Computed values

DFT (PBEsol) predicts that monoclinic Ga₇P₄As₂Sb [Cm, No. 8] (remark: doubtful) has an orientationally averaged effective hole mass (harmonic average) of 0.148 m₀.
DFT (PBE) gives orthorhombic La₂FeNiIn [Pbam, No. 55] a formation energy of -0.28 eV per atom.